{"compound": "rhombohedral Mg₃V₂Se₈", "space_group": "R3̄m, #166", "method": "LAK", "remark": "doubtful: it includes the strain energy of another functional's geometry", "formation energy per atom [eV per atom]": -0.67}
{"compound": "tetragonal CdIn₈", "space_group": "I4/mmm, #139", "system": "at 2 GPa", "method": "r²SCAN", "theoretical electronic band gap [eV]": 0.00}
{"compound": "tetragonal La₂Ni₂SnSiAs₂", "space_group": "P4mm, #99", "system": "+1% biaxial strain in the (001) plane", "method": "HISS+SOC", "theoretical electronic band gap [eV]": 0.00}
{"compound": "monoclinic Tl₄HClBr₂", "space_group": "P2/m, #10", "method": "GGA-PBEsol", "electron effective mass m* [m_e]": 0.25}
{"compound": "cubic Pd₃Sn", "space_group": "Fm3̄m, #225", "method": "TM", "formation energy per atom [eV per atom]": -0.55}
{"compound": "trigonal Li₉Mg₂GeO₃", "space_group": "P3̄m1, #164", "method": "GGA-PBEsol", "DOS within ~0.4 eV of EF [states/eV per atom]": 0.160}
{"compound": "tetragonal Hf₂FePtSb₂", "space_group": "I4̄2d, #122", "system": "+2.4% biaxial strain in the (001) plane, other dimensions held", "method": "HSE", "theoretical electronic band gap [eV]": 1.51}
{"compound": "YIn3AlN5", "space_group": "Imm2", "system": "on the lattice of ScIn3AlN5", "method": "mBJ", "electron effective mass m* [m_e]": 0.23}
{"compound": "tetragonal SrZrO₃", "method": "GGA-PBEsol", "lowest optical phonon frequency at Γ (imaginary shown as negative) [cm^-1]": -88.12, "average high-frequency dielectric constant": 4.678, "orientationally averaged refractive index in the long-wavelength limit": 2.163, "refractive index difference ne − no": 0.034}
{"compound": "orthorhombic La₄Sc₄Ge₄CN", "space_group": "Cmmm, #65", "method": "r²SCAN", "lattice parameter along the a axis [angstrom]": 6.294, "unit-cell edge length b [angstrom]": 16.00, "c-axis length [angstrom]": 6.294, "calculated density [g/cm^3]": 5.512, "average nearest-neighbor distance ⟨dNN⟩ [angstrom]": 2.561, "shortest Sc–neighbor distance in the first coordination shell [angstrom]": 2.212}
{"compound": "tetragonal V₂Fe₃Al", "space_group": "P4/mmm, #123", "method": "WC", "theoretical electronic band gap [eV]": 0.00}
{"compound": "triclinic C₆H₆I₂N₂O", "space_group": "P1̄, #2", "method": "r2SCAN+D3(BJ)-ATM", "formation energy per atom [eV per atom]": -0.25}
{"compound": "cubic MnIr₂Zn", "space_group": "Fm3̄m, #225", "method": "DFT-LDA", "remark": "not the ground state", "DOS within ~0.2 eV of EF [states/eV per atom]": 0.666, "mean Fermi velocity ⟨vF⟩ [10⁵ m/s]": 2.744, "spin polarization near the Fermi level [%]": 89.36, "largest on-site spin moment [Bohr magnetons]": 2.798}
{"compound": "tetragonal LaRuMnSi₂", "space_group": "I4̄m2, #119", "method": "HSE", "magnetization M [μ_B/atom]": 0.56}
{"compound": "rhombohedral ordered Si₀.₅Ge₀.₅", "space_group": "R3m, #160", "method": "PET-OMat-S (machine-learned potential)", "energy relative to the ordered P4322 structure [meV/atom]": 1.610}
{"compound": "tetragonal CrIr₂Ni₉", "space_group": "P4/mmm, #123", "method": "GGA-PBEsol", "lowest optical phonon frequency at Γ (imaginary shown as negative) [cm^-1]": 93.17}
{"compound": "triclinic GaTaO₄", "space_group": "P1, #1", "method": "r²SCAN", "remark": "doubtful", "hole effective mass (harmonic mean over directions) [m_e]": 3.529}
{"compound": "tetragonal ScPtAg₂", "space_group": "P4/mmm, #123", "method": "r2SCAN-L", "formation energy per atom [eV per atom]": -0.44}
{"compound": "monoclinic FePd₄Ni₄", "space_group": "C2/m, #12", "method": "SevenNet-l3i5 (machine-learned potential)", "Hill shear modulus [GPa]": 63.65, "VRH Young's modulus [GPa]": 171.8, "VRH Poisson's ratio": 0.349, "isotropic aggregate VP [km/s]": 5.207, "transverse wave speed cT in a polycrystalline solid [km/s]": 2.505, "Debye temperature ΘD from the average sound velocity [K]": 356.3}
{"compound": "ZrTa3", "space_group": "Fm-3m", "method": "BEEF-vdW", "incompressibility [GPa]": 163}
{"compound": "RbAgC2", "space_group": "P42/mmc", "method": "PET-MAD-S 1.6 (machine-learned potential)", "elastic stiffness constant C44 [GPa]": 1.68, "VRH Poisson's ratio": 0.303}
{"compound": "tetragonal Sc₃CoPt₂", "space_group": "P4/mmm, #123", "system": "-1.5% biaxial strain in the (001) plane", "method": "SCAN", "remark": "doubtful", "magnetization M [μ_B/atom]": 0.17}
{"compound": "orthorhombic Ni₄AgCu", "space_group": "Amm2, #38", "method": "r²SCAN", "calculated density [g/cm^3]": 9.485, "average nearest-neighbor distance ⟨dNN⟩ [angstrom]": 2.463, "lattice parameter along the a axis [angstrom]": 4.123, "unit-cell edge length b [angstrom]": 7.893, "c-axis length [angstrom]": 4.370, "average nearest-neighbor distance at the 12-coordinate Ni site [angstrom]": 2.552}
{"compound": "monoclinic C₂H₅N₃O₃", "space_group": "Cc, #9", "system": "at 4 GPa", "method": "r2SCAN+rVV10", "electron effective mass m* [m_e]": 2.75}